Calculations on an In atom (bonded to 6 O; 4.00 Å from the defect) at an O vacancy (charge +2; the missing O was bonded to 2 In and 1 Ga; nearest metals In at 2.5 Å, In at 2.6 Å, Ga at 2.6 Å, Ga at 3.2 Å and Zn at 3.2 Å) in a-InGaZnO4 cooled at a rate of 3 × 10¹² K/s with HSE06 on r²SCAN geometries (remark: such values missed their lab check, which had only other elements; a learned potential made the glass) yield a C_Q(¹¹⁵In) of 261 MHz.